Computed values

PbFe3(P2O7)2 (P21/c) / r²SCAN+U / elastic constant (C44): 50.7 GPa / elastic constant (C55): 52.5 GPa / elastic constant (C66): 46.7 GPa / elastic constant (C15): -0.8 GPa / elastic constant (C25): 8.4 GPa / elastic constant (C35): 9.0 GPa
baddeleyite-type NbON (P2_1/c, No. 14) / DFT-r2SCAN / elastic constant (C44): 94.3 GPa / elastic constant (C55): 102 GPa / elastic constant (C66): 156 GPa / elastic constant (C15): 51.1 GPa / elastic constant (C25): -4.1 GPa / elastic constant (C35): -27.8 GPa
V3O5F (P21) / r²SCAN+U / elastic constant (C11): 318 GPa / elastic constant (C12): 156 GPa / elastic constant (C13): 118 GPa / elastic constant (C22): 263 GPa / elastic constant (C23): 150 GPa / elastic constant (C33): 349 GPa
LiPb2B5O10 (P21/m) / DFT-r2SCAN / elastic constant (C44): 29.5 GPa / elastic constant (C55): 15.5 GPa / elastic constant (C66): 34.4 GPa / elastic constant (C15): 5.3 GPa / elastic constant (C25): 4.9 GPa / elastic constant (C35): -5.7 GPa
AlRhO3 (P63/mmc) / DFT-r2SCAN / elastic constant (C11): 402 GPa / elastic constant (C12): 219 GPa / elastic constant (C13): 135 GPa / elastic constant (C33): 407 GPa / elastic constant (C44): 131 GPa
Ba3MgGe2 (Ibam, No. 72) / DFT-r2SCAN / elastic constant (C11): 40.4 GPa / elastic constant (C12): 21.8 GPa / elastic constant (C13): 8.1 GPa / elastic constant (C22): 45.9 GPa / elastic constant (C23): 22.2 GPa / elastic constant (C33): 46.7 GPa
Ti4N3 (C2/m) / DFT-r2SCAN / elastic constant (C46): 2.0 GPa
Ti3TaZn2 (Pmmm) / DFT-r2SCAN / elastic constant (C11): 190 GPa / elastic constant (C12): 106 GPa / elastic constant (C13): 78.9 GPa / elastic constant (C22): 156 GPa / elastic constant (C23): 123 GPa / elastic constant (C33): 160 GPa
Pb2OClF (Cmme, No. 67) / DFT-r2SCAN / elastic constant (C44): 11.1 GPa / elastic constant (C55): 10.1 GPa / elastic constant (C66): 11.1 GPa
AuTaS2 (P-6m2, No. 187) / DFT-r2SCAN / elastic constant (C11): 179 GPa / elastic constant (C12): 48.9 GPa / elastic constant (C13): 84.7 GPa / elastic constant (C33): 395 GPa / elastic constant (C44): 27.0 GPa
C8H16N2O12Se2V2 (P-1, No. 2) / r²SCAN+rVV10 / elastic constant (C11): 67.5 GPa / elastic constant (C12): 12.4 GPa / elastic constant (C13): 18.8 GPa / elastic constant (C22): 34.5 GPa / elastic constant (C23): 18.2 GPa / elastic constant (C33): 64.8 GPa
Pd3PtAl3Ge (R3, No. 146) / DFT-r2SCAN / elastic constant (C11): 258 GPa / elastic constant (C12): 119 GPa / elastic constant (C13): 128 GPa / elastic constant (C33): 280 GPa / elastic constant (C44): 69.2 GPa / elastic constant (C14): 6.4 GPa